Computed values

wurtzite AlN with As on 8.33% of the anion sites, stress-free, Al48N44As4 cell / HSE / open-circuit longitudinal sound velocity along the c axis: 10.56 km/s
ScBr* → Sc* + Br* step on the mixed Al–Sc-terminated Al3Sc(111) slab / harmonic transition-state theory on RPBE//rev-vdW-DF2 / log10 k_fwd (s⁻¹) at 200 °C: 1.2 / log10 k_fwd (s⁻¹) at 300 °C: 3.1 / log10 k_fwd (s⁻¹) at 400 °C: 4.5 / 300 °C reverse rate constant per site at unit coverages, log10(k/s⁻¹): 11.8
amorphous SiO2 with 4.1 OH per nm², reaction O-H* + Ru(tmm)(CO)3 → O-Ru(CO)3(tmm·H)* (Ru(tmm)(CO)3 = tricarbonyl(trimethylenemethane)ruthenium) at a full inhibitor layer of tris(dimethylamino)(methyl)silane (bound by SiMe(NMe2)3 + H* → SiC5H15N2* + C2H7N; 1.4 per nm²), 1.45 nm² cell / ωB97M-V//r2SCAN+rVV10 (remark: not checked against measurements; one patch of a glass that a learned potential made; the slab has a lower form) / energy change of reaction from isolated reactants to adsorbed products: -0.43 eV
the gas-phase dissociative electron attachment e⁻ + GeH2Me → GeH2⁻ + CH3 / PBE0-D3(BJ)//ωB97X-D3(BJ) (remark: not checked against measurements) / reaction threshold energy from thermochemistry at 0 K: 1.07 eV
gaseous ReO(NMe2), name: (dimethylamido)oxorhenium / ωB97M-V//ωB97X-D3(BJ) (remark: not checked against measurements) / ionisation energy (vertical): 7.54 eV / adiabatic IE: 7.47 eV / electron affinity at the fixed neutral geometry: 0.98 eV / adiabatic electron affinity EA_ad: 1.24 eV / vertical detachment energy (VDE) of the anion: 1.43 eV
decomposition of chemisorbed or physisorbed CO2 to surface-bound CO and O on Al/Rh-terminated RhAl(110) / rev-vdW-DF2 / r(O···C) of the scissile bond in the transition structure: 1.81 Å / modulus of the imaginary harmonic frequency of the transition structure on a rigid slab: 336 cm^-1 / net QTAIM charge on the adsorbate in the transition state: -1.22 e / ΔZPE‡ (forward): -0.04 eV
otherwise H-passivated Si(001)-(2×1) surface, band of the Si-H stretch of SiH2 bonded to two Si (the lower in wavenumber of 2 such; one mode per cell) at the reacting site before the step Cl* + H* → HCl(g) (with one atom from each of two neighbouring top atoms that aren't dimerised (SiH-Cl and SiH-H); each site atom also has an outer H), 2.4 nm² surface cell / r2SCAN+rVV10 / average length of the stretching bonds: 1.492 Å / interatomic force constant along the bond axis, from the Cartesian Hessian: 15.9 eV/Å²
gaseous Al(OH)2, name: dihydroxoaluminium / ωB97M-V without VV10//ωB97X-D3(BJ) / μ_tot: 2.49 D
reaction HCOOH* + O* → HCOO* + OH* on Mo(110) precovered with 10.7 O per nm², supercell area of 1.12 nm² / harmonic transition-state theory on r2SCAN+rVV10//rev-vdW-DF2 (remark: the same calculation in rev-vdW-DF2 missed its lab check on clean surfaces' barriers; the layer rearranges into a lower form than its reference; the layer has a lower arrangement that the search missed) / 200 °C forward rate constant per site at unit coverages, log10(k/s⁻¹): 10.7 / 300 °C forward rate constant per site at unit coverages, log10(k/s⁻¹): 11.1 / 400 °C forward rate constant per site at unit coverages, log10(k/s⁻¹): 11.5
initially bare NiSi(010), in the setting Pnma, whose b is the shortest axis, after adsorbing 3.5 Br per nm², reaction 1/2 Br2(g) → Br(surface), 1.13 nm² cell / RPBE//r2SCAN+rVV10 (remark: not checked against measurements; a rebuilt layer, which a real surface needn't reach; the starting surface has a lower form) / integral reaction energy at this coverage, averaged from zero coverage: -1.52 eV / mean reaction energy between 0.9 nm⁻² and this coverage: -1.47 eV
chd adsorbed on Si-terminated tetragonal MoSi2(112), chd: 1,3-cyclohexadiene / r2SCAN+rVV10//rev-vdW-DF2 (remark: the same calculation in rev-vdW-DF2 missed its lab check on binding energies) / harmonic ΔG_ads at 200 °C, 10 Pa: -0.71 eV / harmonic ΔG_ads at 300 °C, 10 Pa: -0.42 eV / harmonic ΔG_ads at 400 °C, 10 Pa: -0.13 eV
the gas-phase dissociative ionization e⁻ + PO(OMe) → P(OMe) + O⁺ + 2 e⁻ / PBE0-D3(BJ)//ωB97X-D3(BJ) (remark: not checked against measurements) / reaction threshold energy from thermochemistry at 0 K: 20.70 eV
Ti2N [P42/mnm], C migration by the interstitial mechanism, at rest C takes a site of N and pushes that atom out, at the highest saddle for diffusion along [001], C next to 4 Ti / r²SCAN (remark: rough, from a coarse k-mesh) / relaxation volume ΔV_rel: 4.0 Å3
the aqueous oxidation of the Si-H bond of Si(GeH3)2(SiH3)-H (a cluster model of SiGe) by HO2⁻, 3 further explicit waters, etchant at 1 mol/L, multistep oxidation / PBE0-D3(BJ)/SMD//B3LYP-D4 (remark: this method missed its lab check; the change with temperature is unreliable) / log10 of the Eyring rate constant per bond (s⁻¹) at 80 °C and 1 M etchant: -0.5
isolated Zr atom on unsupported graphene with a divacancy whose rim has 4 C sites occupied by N / RPBE on r2SCAN+rVV10 geometries (remark: the same calculation in r2SCAN+rVV10 missed its lab check) / −ΔE_ads at the most stable site, relative to the free atom: 7.80 eV / ΔETS for atom permeation, referenced to the gas-phase atom: -6.36 eV / lowest-energy-site energy with respect to an adatom on the pristine monolayer: -6.41 eV / ETS for penetration vs. adatom on the pristine sheet: -4.97 eV
TiN (100), bare, reaction thiophene → C4H4S* (with its ring open), surface cell area 1.16 nm² / RPBE//r2SCAN+rVV10 (remark: r2SCAN+rVV10 missed its lab check on barriers) / ETS − EIS, with the adsorbed state as initial state (IS): 0.85 eV / saddle-point energy relative to the isolated reactants: 1.22 eV